Computed values

Compound, Symmetry, Case, Method, Remark, Result
rhombohedral YNi₄InAl₂, No. 166, -, vdW-DF2, -, formation energy -0.44 eV atom⁻¹
orthorhombic WAlO₄, No. 47, -, GGA-PBEsol, -, average DOS within approximately ±0.4 eV of the Fermi level 0.201 states/eV per atom; total energy with respect to the P21/c-ordered phase 89.93 meV atom⁻¹
rhombohedral Sc₅Hf₃O₈, No. 166, -, SevenNet-l3i5 (machine-learned potential), -, elastic stiffness coefficient c44 64.37 GPa; Poisson's ratio from the Hill-averaged bulk and shear moduli 0.370; polycrystalline longitudinal elastic wave velocity vl 5.302 km/s; transverse sound velocity vt of the polycrystalline aggregate 2.409 km/s; Debye temperature from elastic constants 358.7 K
orthorhombic Al₄BPAs₄, No. 44, -, GFN1-xTB (tight binding), -, lowest ω_opt(Γ) (< 0 if imaginary) 19.02 cm⁻¹
orthorhombic TaNb₅Mo₆, No. 71, +3% (100) biaxial strain, r²SCAN, -, cell volume per atom 17.2 A^3/atom
tetragonal Ru₂Co₂Ag, No. 107, -, PET-OMat-S (machine-learned potential), -, VRH shear modulus G 84.20 GPa; Hill Young's modulus EH 216.9 GPa; elastic stiffness coefficient c11 325.1 GPa; elastic stiffness coefficient c12 77.60 GPa; elastic stiffness coefficient c13 130.1 GPa; elastic stiffness coefficient c33 218.8 GPa
orthorhombic CuO, No. 64, "+1% [100] uniaxial strain, lateral dimensions fixed", r²SCAN, -, mean nearest-neighbour (NN) spacing 1.958 angstrom; minimum distance from O to its nearest neighbors 1.958 angstrom; longest O bond length in the first coordination shell 1.973 angstrom
tetragonal Pd₅Zn₄Al, No. 123, -, GGA-PBEsol, -, cell volume per atom 13.8 A^3/atom
cubic Zn₄GeSb₃, No. 221, -, PET-OMAD-S (machine-learned potential), -, formation energy 0.18 eV atom⁻¹
monoclinic Al₂GaTe₃, No. 12, -, PET-OMAD-S+D3(BJ) (machine-learned potential), without LO-TO splitting, highest-frequency Γ mode without LO–TO splitting 414 cm⁻¹
WRh2Al, P4/mmm, "+2% biaxial strain in the (100) plane, other dimensions held", PET-OMat-S (machine-learned potential), -, E_strained − E_unstrained 19.14 meV atom⁻¹; ⟨σ∥⟩ (tension positive) 10.22 GPa
rhombohedral Ru₂Co₃Si₁₀, No. 166, pressurized to 5 GPa, LAK, -, calculated electronic band gap 0.00 eV